Simulation summary

* dissociation step *CH₂NCH → *CH₂ + *HCN on the (100) facet of HfN terminated by both Hf and N: RPBE//rev-vdW-DF2 (remark: the program warned about an electronic state) activation barrier from the adsorbed reactant 0.82 eV
* Σ13 (510)[001] symmetric tilt grain boundary in CsCl-type RuAl: DFT (PBEsol) (remark: not checked against measurements) work of separation 4.32 J/m²
* Ta(NH₃)Cl₃* → Ta(NH₂)Cl₃* + H* on the N-terminated ε-TaN(10-11) surface: harmonic transition-state theory on optB88-vdW//rev-vdW-DF2 (remark: the same calculation in rev-vdW-DF2 missed its lab check on barriers; further bonds break past the saddle) log10 of the forward rate constant in s⁻¹ (200 °C) 6.3, log10 of the forward rate constant in s⁻¹ (300 °C) 7.3, log10 of the forward rate constant in s⁻¹ (400 °C) 8.1, log10 of the backward rate constant in s⁻¹ (300 °C, per site at unit coverages) -4.2
* diamond cubic silicon, point defect Feᵢ, charge 0, spin 1, about Td symmetry, nucleus: Si with 4 Si at 2.36 Å, 6.09 Å from the atom with the most spin, mean of 24 alike: DD-PBE0 on HSE06 geometries net spin on the atom (in its Voronoi cell) -0.001 electrons